crystal & space group & system & theory & remark & result \\
\hline
CuNiO$_{2}$(100) slab & C2/m, no. 12 & 12.1 Å film & HSE12s & doubtful & total magnetic moment per atom 0.2 μ_B/atom \\
MgS$_{2}$(110) slab & Pa-3, no. 205 & 8.6 Å film & TM & doubtful: it includes the strain energy of another functional's geometry & surface energy γ 0.9 J m-2 \\
LaYAgZn & P4mm & (110) surface, 10.2 Å film & r2SCAN & - & surface energy γ 1.0 J m-2 \\
ordered Hf$_{0.5}$Zr$_{0.5}$GeO$_{4}$ & Pm, no. 6 & neutral Ge antisite on the Hf site (Ge$_\text{Hf}$), 48-atom cell, from the pure elements & r2SCAN & doubtful: two programs disagree under PBEsol & E$_{form}$ 6.1 eV \\
Zr$_{2}$ZnAl & - & slab model of the (100) surface, about 11 Å thick ({110} on the underlying tetragonal axes), with In for the outermost Al & vdW-DF2 & - & D(E) averaged from about 0.2 eV below to about 0.2 eV above E$_{F}$ 0.932 states/eV per atom \\
Zr6AuSn & Pm-3 & Bi substituting for Sn, 1 in 4 & r2SCAN & - & ΔE$_{sub}$ 0.6 eV \\
WPt$_{2}$ & Cmcm, no. 63 & - & HSE06 & - & computed energy band gap 0.0 eV \\
ordered Mo$_{0.5}$W$_{0.5}$O$_{3}$ & P1, no. 1 & - & LDA & doubtful: it includes the strain energy of another functional's geometry & formation energy from the elements -2.4 eV per atom \\
Ca$_{5}$Au$_{2}$ & P-1, no. 2 & Hf incorporated on the Ca sublattice (Hf$_\text{Ca}$) (3-fold site), 1 in 20 & r2SCAN & - & lattice parameter a 6.837 Å; lattice parameter b 7.679 Å; unit-cell edge length c 8.915 Å; mean dopant-site bond length (CN = 3) 2.781 Å; volume change per atom -2.055 % \\
Co$_{2}$FeIn & Immm, no. 71 & - & PBEsol & - & polycrystalline P-wave velocity 5.445 km s⁻¹; aggregate shear-wave velocity V$_{S}$ 2.724 km s⁻¹; θ$_{D}$^el 389.6 K \\
Ti$_{4}$IrCu & - & slab model of the (110) surface, about 8 Å thick, with Au for the outermost Cu & PBEsol & - & mean distance to the closest neighbouring atom 2.623 Å; separation of the outermost nuclei along the surface normal 6.528 Å; first-neighbor distance from a substitutional site to the film's host atoms 2.678 Å \\
ordered Zn$_{0.75}$Cd$_{0.25}$Se & Amm2, no. 38 & - & HSE06 & - & formation energy from the elements -0.8 eV per atom \\
Y2C2Se & P-1 & Ta substituting for Y, 1 in 12 & PBEsol & - & D(E) averaged from about 0.4 eV below to about 0.4 eV above E$_{F}$ 0.301 states/eV per atom \\
Co$_{2}$HfSiGe & Cmcm, no. 63 & - & PBEsol & doubtful: it relaxed to a cell whose proportions differ from the given one's by over 8% & atomic volume 13 Å³/atom \\
MgCuP & F-43m & (110) surface, 8.2 Å film & TASK & - & ionization energy 3.3 eV \\
Rh$_{3}$Zn$_{2}$Sb & P-3m1, no. 164 & - & SCAN+rVV10 & - & D(E) averaged from about 0.2 eV below to about 0.2 eV above E$_{F}$ 0.519 states/eV per atom \\
Ti$_{2}$Ru$_{3}$Ir$_{3}$Al$_{4}$ & Imm2, no. 44 & Co incorporated on the Ir sublattice (Co$_\text{Ir}$) (next to 6 Al, 4 Ir, 2 Ru and 2 Ti), 1 in 6 & r2SCAN & - & D(E) averaged from about 0.4 eV below to about 0.4 eV above E$_{F}$ 0.280 states/eV per atom \\
Mg$_{3}$Cd$_{3}$S$_{2}$Se$_{4}$ & P3m1, no. 156 & As incorporated on the S sublattice (As$_\text{S}$) (next to 4 Mg), 1 in 8 & r2SCAN & - & ΔE$_{sub}$ 3.3 eV \\
Pd4In3Al & P4/mmm & neutral Pd-on-Al antisite, 32-atom cell & r2SCAN & - & D(E) averaged from about 0.4 eV below to about 0.4 eV above E$_{F}$ 0.340 states/eV per atom \\
Zr2Zn2GaAl & P-6m2 & - & PET-MAD-S 1.6 (machine-learned potential) & without LO-TO splitting & top zone-centre optical mode 349 1/cm \\
Sc$_{3}$SiN & - & slab model of the (100) surface, about 9 Å thick (on the ordered crystal's own axes), with Ga for the outermost Sc & r2SCAN & - & E$_{vac}$ − E$_{F}$ 4.0 eV \\
SrNiSi$_{2}$(11-20) slab & R3m, no. 160 & 7.8 Å film & r2SCAN+rVV10 & - & E$_{vac}$ − E$_{F}$ 3.4 eV \\
ordered Tl$_{2}$S$_{0.5}$Se$_{0.5}$(010) slab & C2/m, no. 12 & 8.7 Å film & HSE06 & doubtful: it includes the strain energy of another functional's geometry & surface energy γ 0.2 J m-2 \\
La3Ni3Ge2 & Cmcm & (110) surface, 7.8 Å film & PBEsol & - & E$_{vac}$ − E$_{F}$ 3.0 eV \\